- WMoS₂Te₂ (space group Pm), ε_[010] = -0.8%, uniaxial: PBE+D3(BJ) V/N 21.3 Å3/atom
- Au₃InBi₄ (space group P3̄m1): DFT (PBE) (remark: doubtful: it includes the strain energy of another functional's geometry) formation energy -0.01 eV per atom